Calculated properties

Y<sub>5</sub>Si<sub>2</sub>Sb<sub>2</sub> (space group Cmce) | r2SCAN+rVV10 | states at the Fermi level per eV per atom of its element (Y 4d) 1.11 | states at the Fermi level per eV per atom of its element (Si 3p) 0.090 | states at the Fermi level per eV per atom of its element (Sb 5s) 0.010 | states at the Fermi level per eV per atom of its element (Sb 5p) 0.072
Sc<sub>4</sub>IrZn<sub>2</sub>Ga (space group R-3m) | DFT (r2SCAN) | states at the Fermi level per eV per atom of its element (Sc 3d) 0.70 | states at the Fermi level per eV per atom of its element (Ir 5d) 0.17 | states at the Fermi level per eV per atom of its element (Zn 3d) 0.015 | states at the Fermi level per eV per atom of its element (Ga 4s) 0.011 | states at the Fermi level per eV per atom of its element (Ga 4p) 0.26
LaRhPdGa<sub>2</sub> (space group I-4m2) | DFT (r2SCAN) | states at the Fermi level per eV per atom of its element (La 5d) 1.01 | states at the Fermi level per eV per atom of its element (La 4f) 0.094 | states at the Fermi level per eV per atom of its element (Rh 4d) 0.42 | states at the Fermi level per eV per atom of its element (Pd 4d) 0.18 | states at the Fermi level per eV per atom of its element (Ga 4s) 0.041 | states at the Fermi level per eV per atom of its element (Ga 4p) 0.49
Ba3Pd2Ag (space group R-3c) | DFT (r2SCAN) | states at the Fermi level per eV per atom of its element (Ba 5d) 0.66 | states at the Fermi level per eV per atom of its element (Pd 4d) 0.11 | states at the Fermi level per eV per atom of its element (Ag 4d) 0.036